Simulation summary

| Formula | Symmetry | Method | Interband ε2 (3 eV) | Interband ε2 (5 eV) |
|---|---|---|---|---|
| Sr2HgBi2 | Cmc2_1 | r²SCAN+rVV10 | 16 | 5.0 |
| CaZn11Al | C2/m | r²SCAN | 14 | 3.4 |